Simulation summary

Calculations on Ga_{Ge} in AgAlGe2O6 [C2/c] with r2SCAN with HSE06 band edges (remark: further charges may be stable) yield an acceptor ionization energy (0/-) of 1.42 eV and a (0/-) level's depth below the conduction band minimum of 1.82 eV.

With DD-RSH-CAM, we obtain for P_{Si} in orthorhombic MgN2Si [Pna21] a (+/-) level relative to the valence band maximum of 5.71 eV and a (+/-) level's depth below the conduction band minimum of 0.74 eV.

With r2SCAN with HSE06 band edges, we obtain for F_{O} in monoclinic Dy2O3 [C2/m] (site 4i at 0.03 0 0.66) (remark: further charges may be stable; 4f levels left out) a (+/-) level relative to the valence band maximum of 5.29 eV and a (+/-) level's depth below the conduction band minimum of 0.27 eV.

With r2SCAN+rVV10 with HSE06 band edges, we obtain for F_{O} in BrOPr [P4/nmm] (remark: further charges may be stable; 4f levels left out) a (+/0) level relative to the valence band maximum of 5.32 eV and a donor ionization energy (+/0) of 0.21 eV.

With r2SCAN with HSE06 band edges, we obtain for Vac_{O} in GeHf3O8 [P-43m] (site 4e at 0.7 0.7 0.7) (remark: further charges may be stable) a (2+/0) level relative to the valence band maximum of 2.81 eV and a (2+/0) level's depth below the conduction band minimum of 3.30 eV.

With HSE06, we obtain for N_{O} in CuO8W2Y [P-1] (site 2i at 0.46 0.3 0.52) (remark: further charges may be stable) an acceptor ionization energy (0/-) of 0.54 eV and a (0/-) level's depth below the conduction band minimum of 1.82 eV.

With r2SCAN with HSE06 band edges, we obtain for Vac_{Mg} in ordered Mg0.75Zn0.25O [Cmmm] (site 2a at 0 0 0) a (-/2-) level relative to the valence band maximum of 1.69 eV and a (-/2-) level's depth below the conduction band minimum of 3.60 eV.

Calculations on Cr on Sc's site in Lu3ScO6 [R-3] (site 3a at 0 0 0) with r2SCAN with HSE06 band edges (remark: Its formation energy is below zero at every Fermi level, so either the crystal takes up this defect in bulk, or a competing phase that would limit it isn't listed) yield a (3+/2+) level relative to the valence band maximum of 0.22 eV, a (3+/2+) level's depth below the conduction band minimum of 5.73 eV, a (2+/+) level relative to the valence band maximum of 0.91 eV, a (2+/+) level's depth below the conduction band minimum of 5.04 eV, a (+/0) level relative to the valence band maximum of 1.94 eV and a donor ionization energy (+/0) of 4.02 eV.

Calculations on Mg_{Sc} in BaCuS3Sc [Cmcm] with HSE06 yield an acceptor ionization energy (0/-) of 0.03 eV and a (0/-) level's depth below the conduction band minimum of 1.74 eV.

Calculations on Mg_{Li} in Li2HPO3·H2O [P21/c] (site 4e at 0.19 0.68 0.61) with r2SCAN+rVV10 with HSE06 band edges yield a (+/-) level relative to the valence band maximum of 5.05 eV and a (+/-) level's depth below the conduction band minimum of 2.86 eV.

With HSE06, we obtain for Li_{Be} in BeCd3Te4 [P-43m] an acceptor ionization energy (0/-) of 0.13 eV and a (0/-) level's depth below the conduction band minimum of 1.97 eV.

With HSE06, we obtain for F_{Se} in BCuSe2 [Pna21] (site 4a at 0.11 0.14 0.61) a (+/-) level relative to the valence band maximum of 1.27 eV, a (+/-) level's depth below the conduction band minimum of 1.34 eV, a (-/2-) level relative to the valence band maximum of 2.13 eV and a (-/2-) level's depth below the conduction band minimum of 0.47 eV.

Calculations on Hf_{Y} in Hf3O12Y4 [P-1] (site 2i at 0.11 0.13 0.4) with DD-RSH-CAM yield a (+/-) level relative to the valence band maximum of 6.08 eV and a (+/-) level's depth below the conduction band minimum of 1.29 eV.

With HSE06, we obtain for Li_{Zn} in AgGaTe3Zn [Cm] an acceptor ionization energy (0/-) of 0.03 eV and a (0/-) level's depth below the conduction band minimum of 0.94 eV.

With HSE06, we obtain for Vac_{Cd} in Cd2SeTe2Zn [Cmc21] (remark: further charges may be stable) a (2+/0) level relative to the valence band maximum of 0.28 eV, a (2+/0) level's depth below the conduction band minimum of 1.46 eV, a (0/2-) level relative to the valence band maximum of 0.67 eV and a (0/2-) level's depth below the conduction band minimum of 1.07 eV.

With r2SCAN+rVV10 with HSE06 band edges, we obtain for As on Se's site in In2Se3 [Imm2] (site 4d at 0 0.35 0.21) an acceptor ionization energy (0/-) of 0.10 eV and a (0/-) level's depth below the conduction band minimum of 1.03 eV.